{"formula": "orthorhombic CrBrI2", "sg": "Ama2", "xc": "HSE06", "remark": "not the ground state; doubtful: it includes the strain energy of another functional's geometry", "ΔH_f [eV/atom]": -0.87}
{"formula": "orthorhombic Fe4Co3NiB4", "sg": "Amm2", "xc": "PBEsol", "ΔH_f [eV/atom]": -0.34}
{"formula": "hexagonal PtAg5", "sg": "P-62m", "xc": "LDA", "remark": "doubtful: it includes the strain energy of another functional's geometry", "ΔH_f [eV/atom]": 0.03}
{"formula": "Au3Ge", "sg": "Imm2", "xc": "LDA", "ΔH_f [eV/atom]": 0.03}
{"formula": "monoclinic GaAlO3", "sg": "P2/m", "xc": "PBEsol", "ΔH_f [eV/atom]": -2.40}
{"formula": "Sc3AsS3", "sg": "P21/m", "xc": "r²SCAN", "ΔH_f [eV/atom]": -1.98}
{"formula": "SnSi5C3Ge3", "sg": "P3m1", "xc": "r²SCAN", "ΔH_f [eV/atom]": 0.27}
{"formula": "trigonal CsGeBiI6", "sg": "P312", "xc": "HSE06", "ΔH_f [eV/atom]": -0.80}
{"formula": "monoclinic Hf2NbTe6", "sg": "C2/m", "xc": "TM", "remark": "doubtful: it includes the strain energy of another functional's geometry", "ΔH_f [eV/atom]": -0.70}
{"formula": "CuP2MoSe6", "sg": "C2/m", "xc": "PET-OMat-S (machine-learned potential)", "remark": "doubtful: it includes the strain energy of another functional's geometry", "ΔH_f [eV/atom]": -0.12}
{"formula": "hexagonal NaTaO2", "sg": "P6_3/mmc", "xc": "r²SCAN", "ΔH_f [eV/atom]": -2.47}
{"formula": "monoclinic ScHfZr2N4", "sg": "P2/m", "xc": "vdW-DF3-opt1", "ΔH_f [eV/atom]": -2.12}